First-principles data

[DFT-r2SCAN] V_O + 1H defect complex in low-density a-InGaZnO4, ρ = 5.53 g cm⁻³, charge: +1, H–Ga bond: 1.68 Å, H–In bond: 2.03 Å, nearest O to H: 2.43 Å (remark: a learned potential made the glass; this method's wavenumbers just missed their lab check): highest harmonic wavenumber of H = 1499 cm-1, Bader charge of H = -0.49 e
[DFT-r2SCAN] hydrogen interstitial defect in amorphous In-Ga-Zn oxide of metal composition In:Ga:Zn = 1:3:6, -1 charge state, H coordinated to one Ga (1.60 Å) and two Zn (1.96, 2.06 Å), nearest O 2.53 Å from H (remark: a learned potential made the glass; this method's wavenumbers just missed their lab check): highest harmonic wavenumber of H = 1754 cm-1, Bader charge of H = -0.44 e
[DFT-r2SCAN] an O vacancy holding one H in amorphous In-Ga oxide (In:Ga = 2:1), charge +1, with H bonded to In at 1.91 Å, In at 2.14 Å, In at 2.40 Å, and 2.41 Å from the nearest O (remark: a learned potential made the glass; this method's wavenumbers just missed their lab check): highest harmonic wavenumber of H = 1255 cm-1, Bader charge of H = -0.47 e
[DFT-r2SCAN] hydrogen interstitial defect in a-In-Ga-O, In/Ga = 1/5, charge: -1, H–Ga bond: 1.53 Å, nearest O to H: 2.43 Å (remark: a learned potential made the glass; this method's wavenumbers just missed their lab check): highest harmonic wavenumber of H = 2072 cm-1, Bader charge of H = -0.40 e
[DFT-r2SCAN] single hydrogen atom at an oxygen vacancy site in amorphous In-Ga-Zn oxide, cation ratio In:Ga:Zn = 2:3:1, charge: -1, H–Ga bond: 1.60 Å, H–In bond: 2.20 Å, nearest O to H: 2.34 Å (remark: a learned potential made the glass; this method's wavenumbers just missed their lab check): highest harmonic wavenumber of H = 1783 cm-1, Bader charge of H = -0.48 e
[DFT-r2SCAN] hydrogen interstitial defect in a-Ga-Zn-O, Ga/Zn = 1/2, charge -1, H coordinated by 2 Zn (1.69 Å, 1.72 Å), nearest-neighbour O of H at 2.54 Å (remark: a learned potential made the glass; this method's wavenumbers just missed their lab check): highest harmonic wavenumber of H = 1354 cm-1, Bader charge of H = -0.43 e
[DFT-r2SCAN] O vacancy holding one H in amorphous Ga-Zn oxide (Ga:Zn = 1:1), -1 charge state, H coordinated to one Ga (1.69 Å) and two Zn (1.90, 1.90 Å), nearest O 2.47 Å from H (remark: a learned potential made the glass; this method's wavenumbers just missed their lab check): highest harmonic wavenumber of H = 1508 cm-1, Bader charge of H = -0.50 e
[DFT-r2SCAN] hydrogen interstitial defect in amorphous In-Ga-Zn oxide of metal composition In:Ga:Zn = 3:1:2, charge state q = -1, hydrogen forming 1.65 and 1.75 Å bonds to Zn and a bond of 2.28 Å to In, with its nearest O at 2.49 Å (remark: a learned potential made the glass; this method's wavenumbers just missed their lab check): highest harmonic wavenumber of H = 1653 cm-1, Bader charge of H = -0.46 e
[DFT-r2SCAN] single hydrogen atom at an oxygen vacancy site in amorphous In-Ga-Zn oxide, cation ratio In:Ga:Zn = 4:1:1, -1 charge state, H coordinated by three In (1.85, 1.99, 2.35 Å) and 2.44 Å from the closest O (remark: a learned potential made the glass; this method's wavenumbers just missed their lab check): highest harmonic wavenumber of H = 1483 cm-1, Bader charge of H = -0.47 e
[DFT-r2SCAN] interstitial H in amorphous Ga-Zn oxide (Ga:Zn = 5:1), charge -1, with H bonded to Ga at 1.55 Å, and 2.37 Å from the nearest O (remark: a learned potential made the glass; this method's wavenumbers just missed their lab check): highest harmonic wavenumber of H = 1990 cm-1, Bader charge of H = -0.43 e
[DFT-r2SCAN] hydrogen interstitial defect in amorphous In-Ga-Zn oxide of metal composition In:Ga:Zn = 1:1:4, charge -1, H coordinated by 2 In (1.86 Å, 1.91 Å), nearest-neighbour O of H at 2.62 Å (remark: a learned potential made the glass; this method's wavenumbers just missed their lab check): highest harmonic wavenumber of H = 1657 cm-1, Bader charge of H = -0.47 e